crystal	system	functional	remark	bond-averaged I-Ge ICOHP for added I atoms with Ge coordination number 1 [eV]	ICOBI-derived mean bond order of I–Ge bonds formed by added I having 1 Ge in the first coordination shell
I-covered Ge(100) at 4.7 I atoms/nm², starting from the clean p(2×2) buckled-dimer surface	1.28 nm² surface cell	r2SCAN+rVV10	from a provisional projection	-5.17	0.96